hexagonal NbPr₃O₄Cl₆ (P6₃/m) by r2SCAN meta-GGA (remark: has imaginary modes; without LO-TO splitting) -> top optical phonon 798 cm⁻¹
cubic Ti₄C₃N (Pm3̄m) by r2SCAN meta-GGA (remark: without LO-TO splitting) -> top optical phonon 615 cm⁻¹
trigonal GaBaSb (P3m1) by r²SCAN+rVV10 (remark: without LO-TO splitting) -> top optical phonon 166 cm⁻¹
Au3TaSe4 (P-43m) by r²SCAN+rVV10 (remark: without LO-TO splitting) -> top optical phonon 233 cm⁻¹
monoclinic Sr₃SeO₆ (P2₁/c) by r2SCAN meta-GGA (remark: without LO-TO splitting) -> top optical phonon 715 cm⁻¹
monoclinic Fe₃CaSi₄O₁₂ (C2) by r²SCAN+U (remark: has imaginary modes; without LO-TO splitting) -> top optical phonon 1040 cm⁻¹
FeRuO4 (I41md) by r²SCAN+U (remark: without LO-TO splitting) -> top optical phonon 748 cm⁻¹
GeSiON2 (P21) by r2SCAN meta-GGA (remark: without LO-TO splitting) -> top optical phonon 1012 cm⁻¹
D03 Fe3Co (Fm-3m) by r2SCAN meta-GGA (remark: without LO-TO splitting) -> top optical phonon 311 cm⁻¹
monoclinic ZnB₂S₄O₁₆ (P2₁/c) by r2SCAN meta-GGA (remark: without LO-TO splitting) -> top optical phonon 1401 cm⁻¹
orthorhombic Ga₂BaTe₂S₂ (Cccm) by r²SCAN+rVV10 (remark: without LO-TO splitting) -> top optical phonon 357 cm⁻¹
Ga7AlP8 (F-43m) by r2SCAN meta-GGA (remark: without LO-TO splitting) -> top optical phonon 436 cm⁻¹